First-principles data

[PBEsol] low-cristobalite SiO₂(101) (single-silanol coverage: 4.9 nm⁻²), band of the O-H stretch of OH bonded to Al (one mode per cell) at the reacting site after the step Al-O-H* + HfCl4 → Al-O-HfCl3* + HCl (earlier: AlMe3 monomer binds at O-H and loses Me as CH4, then H2O replaces the grafted group's Me with OH, releasing CH4 (twice)), computational cell 1.6 nm² in area (remark: such values missed their lab check in r2SCAN+rVV10; the product may have lower forms): harmonic vibrational wavenumber ν̃ = 3780 cm-1
[r2SCAN] one additional F atom incorporated in an amorphous Ru₈₀P₂₀ matrix, one cell, deepest site, nearby atoms: Ru (2.13, 2.17, 2.20, 2.48, 2.71 Å) (remark: a learned potential made the glass): F vibrational frequency (frozen host, lowest of three modes) = 218 cm-1, F vibrational frequency (host atoms fixed, middle of three modes) = 294 cm-1, F vib. freq. (highest of 3, fixed host) = 351 cm-1
[harmonic transition-state theory on RPBE//rev-vdW-DF2] the reaction Rh(hfac)(CO)2* → Rh(CO)2* + hfac* on Rh(111) precovered with 2.5 I per nm², 1.57 nm² cell, hfac: hexafluoroacetylacetonate (remark: the barrier may be too high, as the path starts above the reactants' lowest state): log₁₀ of the reaction probability per gas-surface collision at 300 °C, without blocking by the layer = -13.8
[ωB97M-V//r2SCAN+rVV10] a-HfO₂ with 6.7 F/nm², ligand transfer F* + Al(C2H5)3 → C2H5* + AlF(C2H5)2, which hands C2H5 to a top Hf atom (originally bonded to 5 F and 1 O), periodic surface cell, 1.19 nm² in area (remark: r2SCAN+rVV10 missed its lab check on barriers; a higher saddle may lie on the way; a lower path may exist; a more strongly bound state lies off this path; one patch of a glass that a learned potential made; the barrier may be largely the molecule's release from another site; the surface is metastable, as it has a lower form): overall activation barrier including product desorption (maximum energy increase from any state to a subsequent one) = 1.96 eV
[r2SCAN] beta-Ga2O3 (space group C2/m), Hf on Ga's site next to a vacancy of Ga, on the Ga site with 4 O neighbours at a mean 1.84 Å and the Ga site with 4 O neighbours at a mean 1.84 Å, net spin 1 μB at charge -1 and 0 μB at charge -2, in a metastable form at charge -2 (remark: it has rearranged away from the named sites; one charge is never the lowest (negative U); such energies were too low in their lab check): vertical emission energy for recombination of a conduction band electron with the defect in charge state -1 = 0.49 eV, vertical photoionisation energy for electron release from charge state -2 = 2.39 eV
[r2SCAN-D4//ωB97X-D3(BJ)] gas-phase ligand exchange Hf(N(CH3)2)4 + AlI3 → Hf(N(CH3)2)3I + Al(N(CH3)2)I2 (remark: not checked against measurements): enthalpy change of the reaction at 298 K = -70.1 kJ/mol
[LAK on r2SCAN geometries] In-Ga-Zn oxide (amorphous, 1:3:6 metal atomic ratio), Zn atom (bonded to 3 O and 1 H; to 4 O without the defect; 1.76 Å from the defect) at an O vacancy holding two H (charge 0; as two H on metals; the missing O was bonded to 1 Ga and 3 Zn; nearest metals Ga at 1.6 Å, Zn at 2.1 Å, Zn at 2.2 Å, Zn at 2.7 Å and Zn at 3.4 Å) (remark: such values missed their lab check; a learned potential made the glass): C_Q(⁶⁷Zn) = -24.7 MHz
[harmonic transition-state theory on RPBE//rev-vdW-DF2] reaction Ir(EtCp)(CO)2* + O* → Ir(EtCp)(CO)* + CO2* on Ir(111) (remark: an adsorbate's ring lies on the surface, and has nearly left its metal; only an estimate, as no saddle converged): log10 of the forward reaction rate per site in s⁻¹ at unit coverages and 200 °C = 11.3, log10 of the forward reaction rate per site in s⁻¹ at unit coverages and 300 °C = 11.8, log10 of the forward reaction rate per site in s⁻¹ at unit coverages and 400 °C = 12.2
[r2SCAN] Co-for-Ni substitution at the (101) twin interface in MnP-type NiSi, Ni substitutional site, 1.8 Å off the boundary plane, 1 solute/1.01 nm² (remark: not checked against measurements): segregation energy E_seg (zero: solute substituting in bulk NiSi, negative: bound) = 0.19 eV
[HSE06-D3(BJ)//r2SCAN+rVV10 with a ωB97M-V cluster correction] β-Si₃N₄(0001) slab with 6.0 NH₂ and 6.0 NH surface sites per nm², reaction N-H* + Sn(tBu)(NMe2)3 → N-Sn(tBu)(NMe2)2* + HNMe2 (first ligand exchange), simulation box cross-sectional area: 1.50 nm2 (remark: r2SCAN+rVV10 missed its lab check on barriers; includes a rearrangement after desorption): overall E_a (max. rise from any state to a later state, incl. desorption) = 1.36 eV
[RPBE ΔSCF on r2SCAN+rVV10 geometries] adsorbate-free Mo (110) facet, Si atom (in C2H6FSi; bonded to F and 2 C, and to 2 Mo of the surface) of reacted SiMe3F (split into C2H6FSi (on Mo) and CH3 (on Mo)), adsorption density 0.89 nm⁻² (remark: not checked against measurements; other products may be lower): core-level Si 2p3/2 binding-energy shift (relative to Si bonded to F and 3 C in gaseous SiMe3F, after adding the adsorbate-free surface's work function) = -1.92 eV
[PBE0-D3(BJ)/SMD//B3LYP-D4] aqueous reaction H2O2 + H12OSi6 (SMILES O[SiH]1[SiH2][SiH2][SiH2][SiH2][SiH2]1) → H2O + H12O2Si6 (SMILES O[SiH]1O[SiH2][SiH2][SiH2][SiH2][SiH2]1), 1 M in pure H2O, no dissociation, no explicit solvent waters (remark: checked against only a few measurements): G(products) − G(reactants) at 25 °C = -488.3 kJ/mol
[r2SCAN] N DB with two Si back bonds near the Si₂N₂O/(001) Si interface, 0.9 Å into the amorphous Si2N2O from interface 1, total charge +1, reaction: N-H → bare N + H in a nearby bond (remark: one path at one site in one model; not checked against measurements): activation energy for the reverse reaction, E_a,r = 0.54 eV
[r2SCAN with HSE06 band edges] Dy2O3 (space group Ia-3), interstitial Ni (remark: a lower state may be missing; less sure for a partly filled d or f shell; the host's gap may be too narrow): ε(3+/2+) − E_v = 0.63 eV, E_c − ε(3+/2+) = 4.82 eV, ε(2+/1+) − E_v = 2.75 eV, E_c − ε(2+/1+) = 2.70 eV, ε(1+/0) − E_v = 3.35 eV, E_c − ε(1+/0) = 2.10 eV
[transition-state theory on PBEsol with r2SCAN+rVV10's prefactor] Ga on 1L 1T-HfS₂ (one adsorbed atom) (remark: the same calculation in r2SCAN+rVV10 missed its lab check on barriers; only a scale, as the barrier is under 3 kT): hopping rate per path in the easiest direction at 400 °C = 8.7e+10 s⁻¹
[harmonic transition-state theory on RPBE//rev-vdW-DF2] decomposition of adsorbed Mo(HCl)(NH) to adsorbed Mo(NH) and HCl over the Mo/N-terminated (001) surface of β-Mo₂N: 200 °C forward rate constant, log10(k/s⁻¹) = 8.1, 300 °C forward rate constant, log10(k/s⁻¹) = 8.8, 400 °C forward rate constant, log10(k/s⁻¹) = 9.4